Calculated properties

Bis(cyclopentadienyl)dimethylhafnium adsorbed on a full inhibitor layer of aniline (bound by aniline → C6H6N* + ½ H2; 5.4 per nm²) on clean (111) facet of Cu (1.48 nm² cell, gas at 10 Pa) was studied in transition-state theory on r²SCAN+rVV10 (remark: not checked against measurements; with estimated vibrations), where its log10(θ) at adsorption-desorption equilibrium for the intact molecule, 250 °C, reactions ignored equals -10.1.
Within ωB97M-V//r²SCAN+rVV10, the reaction N-H* + HfCl4 → N-HfCl3* + HCl at a full inhibitor layer of octylphosphonic acid (bound by OctPO3H2 + NH2* → PC8H18O3* + NH3; 4.3 per nm²), less one molecule per cell, on amorphous Si3N4 with 4.3 NH2 and 4.3 NH per nm² (1.16 nm² cell) (remark: not checked against measurements; its edge-sharing tetrahedra may be unusually reactive; one patch of a glass that a learned potential made; the reference layer relaxed to a lower form; the slab has a lower form) is found to have an energy of the transition state with respect to the separated reactants of 0.90 eV, a surface reaction barrier starting from the adsorbed state of 1.32 eV, an inhibitor-induced shift in transition-state energy (inhibited minus uninhibited surface, each at its best site) of 2.22 eV, a ΔE<sub>r</sub> for forming the adsorbed products from the non-interacting reactants of 0.63 eV and a ΔE<sub>r</sub> for non-interacting reactants going to non-interacting products of 0.64 eV.
The reaction O-H* + Mo(PhEt)2 → O-Mo(PhEt)(PhEt·H)* (Mo(PhEt)2 = bis(ethylbenzene)molybdenum) on α-cristobalite SiO<sub>2</sub>(101) surface with a single-silanol density of 4.9 nm⁻² (1.63 nm² cell) was studied in HSE06-D3(BJ)//r²SCAN+rVV10 (remark: r2SCAN+rVV10 missed its lab check on barriers; a lower path may exist), where its surface reaction barrier starting from the adsorbed state equals 1.64 eV and its energy of the transition state with respect to the separated reactants equals 0.52 eV.
The reaction MoOCl4 → MoOCl3* + Cl* at a full inhibitor layer of aniline (bound by aniline → C6H6N* + ½ H2; 2.7 per nm²) on clean (110) facet of W (1.48 nm² cell, gas at 10 Pa) was studied in transition-state theory on optB88-vdW//r²SCAN+rVV10 (remark: not checked against measurements; with estimated vibrations), where its Arrhenius activation energy at 400 °C, relative to the adsorbed state equals 2.87 eV, its log10 k<sub>fwd</sub> (k<sub>fwd</sub> in s⁻¹, adsorbed reactant) at 400 °C equals -8.3, its log10(k_−1/s⁻¹) for the reverse step at 400 °C equals -9.1 and its decadic logarithm of the reaction probability per incident molecule at 400 °C equals -4.5.
The reaction O-H* + ZrCl4 → O-ZrCl3* + HCl at a full inhibitor layer of (dimethylamino)trimethylsilane (bound by SiMe3(NMe2) + H* → SiC3H9* + C2H7N; 2.5 per nm²), less one molecule per cell, on a-HfO<sub>2</sub> slab with 6.7 surface OH per nm² (1.19 nm² cell, gas at 10 Pa) was studied in transition-state theory on optB88-vdW//r²SCAN+rVV10 (remark: not checked against measurements; one patch of a glass that a learned potential made; with estimated vibrations), where its log10 of the site-normalized net reaction rate in s⁻¹ at 150 °C, with competing channels neglected equals 3.7, its log10 of the site-normalized net reaction rate in s⁻¹ at 250 °C, with competing channels neglected equals 4.2 and its log10 of the site-normalized net reaction rate in s⁻¹ at 350 °C, with competing channels neglected equals 4.1.
The reaction [C4H7O]* + MoO2Cl2 → Cl* + [C4H7O]MoO2Cl* at a full inhibitor layer of butanal (bound by butanal → C4H7O* + ½ H2; 3.8 per nm²) on clean (0001) facet of Ru (1.57 nm² cell, gas at 10 Pa) was studied in transition-state theory on rev-vdW-DF2//r²SCAN+rVV10 (remark: not checked against measurements; from a constrained structure, not a true saddle; the product can fall back, so it assumes a further step that takes 1 s; with estimated vibrations), where its log10 of the site-normalized net reaction rate in s⁻¹ at 250 °C, with competing channels neglected equals 1.1, its log10 of the site-normalized net reaction rate in s⁻¹ at 400 °C, with competing channels neglected equals -2.1 and its log10 of the site-normalized net reaction rate in s⁻¹ at 550 °C, with competing channels neglected equals -4.2.
The reaction MoOF3* + H2 → MoHOF2* + HF on hydroxylated monoclinic ZrO<sub>2</sub>(-111) (4.5 bridging OH per nm²) bearing the product of O-H* + MoOF<sub>4</sub> → O-MoOF<sub>3</sub>* + HF (1.33 nm² cell) was studied in rev-vdW-DF2//r²SCAN+rVV10 (remark: not checked against measurements; includes a rearrangement of the surface; the saddle may be that of another motion), where its surface reaction barrier starting from the adsorbed state equals 1.23 eV.
The reaction [C8H17O3P]H* + MoCl5 → [C8H17O3P]MoCl4* + HCl at a full inhibitor layer of octylphosphonic acid (bound by OctPO3H2 → PC8H18O3* + ½ H2; 5.0 per nm²), less one molecule per cell, on bare TiN(100) (1.78 nm² cell, gas at 10 Pa) was studied in transition-state theory on r²SCAN+rVV10 (remark: not checked against measurements; an unconfirmed saddle; each molecule is taken to wait as the bound ion; the adsorbed precursor is ionized, so this holds only at about one per cell; with estimated vibrations), where its Arrhenius activation energy at 400 °C, relative to the adsorbed state equals 0.99 eV, its log10 A (s⁻¹), reaction from the adsorbed state, 400 °C equals 10.8 and its log10 k<sub>fwd</sub> (k<sub>fwd</sub> in s⁻¹, adsorbed reactant) at 400 °C equals 3.3.
Within r²SCAN+rVV10, Ge2H6 adsorbed on Si(110) covered by a monolayer of hydrogen (one atom bound to each uppermost Si) (1.25 nm² cell) is found to have a minimum Ge(molecule)–H(surface) distance of 2.97 Å.
Within transition-state theory on optB88-vdW//r²SCAN+rVV10, the reaction [C4H9S]* + MoCp2H2 → H* + [C4H9S]MoH(C5H5)2 (MoCp2H2 = bis(cyclopentadienyl)dihydridomolybdenum) at a full inhibitor layer of butanethiol (bound by BuSH → C4H9S* + ½ H2; 5.9 per nm²) on clean (110) facet of Mo (1.54 nm² cell, gas at 10 Pa) (remark: not checked against measurements; a higher saddle may lie on the way; from a constrained structure, not a true saddle; the top may be a constrained point on the way into the layer; with estimated vibrations) is found to have a log10 k<sub>fwd</sub> (k<sub>fwd</sub> in s⁻¹, adsorbed reactant) at 250 °C of -37.2.
Within optB88-vdW//r²SCAN+rVV10, the reaction SiMe3(NMe2) → C5H14NSi* + H* (by C-H scission; SiMe3(NMe2) = (dimethylamino)trimethylsilane) on bare Ta(110) (1.23 nm² cell) (remark: r2SCAN+rVV10 missed its lab check on barriers) is found to have a surface reaction barrier starting from the adsorbed state of 0.53 eV and an energy of the transition state with respect to the separated reactants of -0.51 eV.
Within transition-state theory on rev-vdW-DF2//r²SCAN+rVV10, the reaction Hf(OtBu)4 → Hf(OtBu)3* + OtBu* (Hf(OtBu)4 = tetrakis(tert-butoxo)hafnium) on bare a-Al<sub>2</sub>O<sub>3</sub> (1.11 nm² cell, gas at 10 Pa) (remark: this method missed its lab check on sticking probabilities; an upper limit; crowded by its periodic images; no saddle was found; one patch of a glass that a learned potential made) is found to have a log10 of the site-normalized net reaction rate in s⁻¹ at 150 °C, with competing channels neglected of 4.1, a log10 of the site-normalized net reaction rate in s⁻¹ at 250 °C, with competing channels neglected of 4.0, a log10 of the site-normalized net reaction rate in s⁻¹ at 350 °C, with competing channels neglected of 4.0 and a log10 of the site-normalized net reaction rate in s⁻¹ at 450 °C, with competing channels neglected of 4.0.
Within r²SCAN+rVV10, the reaction MoF5* + H2 → MoHF4* + HF on Cu<sub>2</sub>O(100) with 5.6 bridging OH per nm² (a model of copper's native oxide), carrying the product of O-H* + MoF<sub>6</sub> → O-MoF<sub>5</sub>* + HF (1.43 nm² cell) (remark: the precursor's own reaction is doubtful; the saddle covers only part of the step) is found to have a Bader charge on the reacting Mo atom in the transition state of 2.71 e and a Bader charge on the reacting F atom in the transition state of -0.79 e.
Within r²SCAN+rVV10, the reaction Hf(NMe2)4 → Hf(NMe2)3* + NMe2* (Hf(NMe2)4 = tetrakis(dimethylamido)hafnium) at a full inhibitor layer of ethanol (bound by EtOH → C2H5O* + ½ H2; 7.8 per nm²), less one molecule per cell, on bare cubic TaN(100), distorted (1.54 nm² cell) (remark: not checked against measurements; a structure isn't fully relaxed; from a constrained structure, not a true saddle; the ideal slab's distortion is peculiar to this cell; the inhibitors move aside, over an unknown barrier) is found to have an energy of the transition state with respect to the separated reactants of 3.14 eV and an inhibitor-induced shift in transition-state energy (inhibited minus uninhibited surface, each at its best site) of 6.47 eV.
The reaction Si-H* + Hf(NEtMe)4 → Si-NEtMe* + HfH(NEtMe)3 (Hf(NEtMe)4 = tetrakis(ethylmethylamido)hafnium) on 4H-SiC(0001), with one H on each top Si atom (1.56 nm² cell) was studied in optB88-vdW//r²SCAN+rVV10 (remark: not checked against measurements; on the hexagonally stacked one of this polytype's two terraces), where its ΔE<sub>r</sub> for non-interacting reactants going to non-interacting products equals 0.85 eV.
Bis(ethylbenzene)molybdenum adsorbed on clean (0001) facet of Co (1.47 nm² cell, gas at 10 Pa) was studied in transition-state theory on r²SCAN+rVV10 (remark: a structure isn't fully relaxed; the adsorbed molecule has a nearly broken bond), where its log10(θ) at adsorption-desorption equilibrium for the intact molecule, 250 °C, reactions ignored equals 0.0.
The reaction [C4H9S]* + Ru(EtCp)2 → EtCp* + [C4H9S]Ru(EtCp) (Ru(EtCp)2 = bis(ethylcyclopentadienyl)ruthenium) at a full inhibitor layer of butanethiol (bound by BuSH → C4H9S* + H*; 4.4 per nm²), less one molecule per cell, on pristine NiSi(010) in the Pnma setting, where b is the smallest lattice parameter (1.13 nm² cell) was studied in r²SCAN+rVV10 (remark: not checked against measurements; from a constrained structure, not a true saddle; the reference layer relaxed to a lower form; the slab has a lower form), where its energy of the transition state with respect to the separated reactants equals 2.84 eV and its surface reaction barrier starting from the adsorbed state equals 3.48 eV.
Within transition-state theory on rev-vdW-DF2//r²SCAN+rVV10, the reaction RuEt(CO)2* + H2 → RuH(CO)2* + C2H6 on wurtzite CoO(0001) with 5.7 bridging OH per nm² (a model of cobalt's native oxide), carrying the product of O-H* + RuCpEt(CO)2 → O-RuEt(CO)2* + CpH (1.40 nm² cell, gas at 10 Pa) (remark: not checked against measurements; this method nearly closes the oxide's gap) is found to have an E<sub>A</sub> (Arrhenius) for volatile product desorption at 250 °C of 0.12 eV and a log10(k<sub>des</sub>/s⁻¹) of the gaseous product at 250 °C of 12.6.
Bis(ethylbenzene)molybdenum adsorbed on amorphous Si2N2O with 1.7 NH2, 3.4 OH and 3.4 NH per nm² (1.18 nm² cell) was studied in r²SCAN+rVV10 (remark: not checked against measurements; one patch of a glass that a learned potential made; the slab has a lower form), where its molecular E<sub>ads</sub>, negative for exothermic adsorption equals -0.97 eV.
H2 adsorbed on amorphous WO<sub>3</sub> with a surface OH density of 4.1 per nm², a proxy for native tungsten oxide, with the product of O-H* + MoOCl<sub>4</sub> → O-MoOCl<sub>3</sub>* + HCl in place (1.46 nm² cell) was studied in transition-state theory on ωB97M-V//r²SCAN+rVV10 (remark: not checked against measurements; one patch of a glass that a learned potential made; the precursor's own reaction is doubtful; the reference surface relaxed to a lower form), where its activation energy for molecular desorption from the Arrhenius equation at 250 °C equals 0.03 eV, its base-10 logarithm of the rate constant for desorption of the intact molecule in s⁻¹ at 150 °C equals 12.5, its base-10 logarithm of the rate constant for desorption of the intact molecule in s⁻¹ at 250 °C equals 12.6, its base-10 logarithm of the rate constant for desorption of the intact molecule in s⁻¹ at 350 °C equals 12.7 and its base-10 logarithm of the rate constant for desorption of the intact molecule in s⁻¹ at 450 °C equals 12.7.
The reaction MoO2Cl2 → MoO2Cl* + Cl* at a full inhibitor layer of (dimethylamino)trimethylsilane (bound by SiMe3(NMe2) → SiC4H12N* + CH3*; 1.1 per nm²) on bare WC(0001), W-terminated (0.88 nm² cell, gas at 10 Pa) was studied in transition-state theory on optB88-vdW//r²SCAN+rVV10 (remark: not checked against measurements; an upper limit; with estimated vibrations), where its decadic logarithm of the reaction probability per incident molecule at 400 °C equals 0.0.
The reaction Mo(CO)6 → Mo(CO)5* + CO on hydroxylated wz-ZnO(0001) slab with a bridging OH surface density of 5.6 nm⁻² (1.08 nm² cell) was studied in r²SCAN+rVV10 (remark: not checked against measurements; the polar slab has an unscreened field), where its ΔE<sub>r</sub> for forming the adsorbed products from the non-interacting reactants equals -0.55 eV, its ΔE<sub>r</sub> for non-interacting reactants going to non-interacting products equals -0.20 eV and its desorption energy of the gaseous by-product equals 0.35 eV.
Within rev-vdW-DF2//r²SCAN+rVV10, the reaction MoO2Cl2 → MoO2Cl* + Cl* at a full inhibitor layer of aniline (bound by aniline → C6H6N* + ½ H2; 3.0 per nm²) on clean (111) facet of Rh (0.99 nm² cell) (remark: not checked against measurements; its electronic state is in doubt; r2SCAN+rVV10's magnetism here may be an artefact) is found to have an energy of the transition state with respect to the separated reactants of -0.07 eV, a surface reaction barrier starting from the adsorbed state of 0.80 eV and a ΔE<sub>r</sub> for forming the adsorbed products from the non-interacting reactants of -0.83 eV.